DFT results

crystal; space group; case; functional; remark; result
PtCu; #99; -4.5% [100] uniaxial strain; r²SCAN; -; density of states within about 0.2 eV of the Fermi level 0.659 states/eV per atom
WSnHfSe6; #156; -; LAK; -; density of states within about 0.2 eV of the Fermi level 0.194 states/eV per atom
Ag2CuSn; #156; under 5 GPa; PBE+SOC; -; "density of states within about 0.2 eV of the Fermi level 0.321 states/eV per atom; mean Fermi velocity 9.383 10⁵ m/s"
1T-titanium diselenide; -; -3.6% (0001) biaxial strain; DFT-LDA; -; "density of states within about 0.2 eV of the Fermi level 0.351 states/eV per atom; mean Fermi velocity 5.189 10⁵ m/s; energy relative to the unstrained cell 26.56 meV/atom; mean in-plane stress, positive in tension -5.947 GPa"
NiAs-type titanium monoantimonide; -; -; r2SCAN+rVV10; -; density of states within about 0.2 eV of the Fermi level 0.855 states/eV per atom
W5Mo2; #69; -; GGA-PBEsol; -; density of states within about 0.2 eV of the Fermi level 0.530 states/eV per atom
Ni3Hg2Ga; #123; -; GGA-PBEsol; -; density of states within about 0.2 eV of the Fermi level 0.572 states/eV per atom
ScGe2InTe5; #156; under 2 GPa; rev-vdW-DF2; -; density of states within about 0.2 eV of the Fermi level 0.427 states/eV per atom
LuLaTe6; #38; +2.4% [100] uniaxial strain, lateral dimensions fixed; vdW-DF-C09; -; density of states within about 0.2 eV of the Fermi level 0.280 states/eV per atom
ThCr2Si2-type LaCo2P2; -; +1% (110) biaxial strain; GGA-PBE; -; density of states within about 0.2 eV of the Fermi level 0.836 states/eV per atom
Si2CGe; #115; -; GGA-PBEsol; -; density of states within about 0.2 eV of the Fermi level 0.122 states/eV per atom
Ga3Al2N2Sb3; Imm2; -; r²SCAN; -; density of states within about 0.2 eV of the Fermi level 0.137 states/eV per atom
Lu6ZnInC2; P4/mmm; +0.75% shear strain between [001] and [110]; GGA-PBEsol; -; "density of states within about 0.2 eV of the Fermi level 0.693 states/eV per atom; energy relative to the unstrained cell 0.228 meV/atom; shear stress 0.468 GPa"
TlGaBiI; P63mc; -; GGA-PBE; doubtful; density of states within about 0.2 eV of the Fermi level 0.189 states/eV per atom
Pt5Rh3; I4/mmm; +1% biaxial strain in the (001) plane, other dimensions held; r²SCAN; -; "density of states within about 0.2 eV of the Fermi level 1.763 states/eV per atom; energy relative to the unstrained cell 5.321 meV/atom; mean in-plane stress, positive in tension 5.640 GPa"
SnTiSSe3; #156; using the SnGeSSe3 cell parameters; rev-vdW-DF2; -; density of states within about 0.2 eV of the Fermi level 0.116 states/eV per atom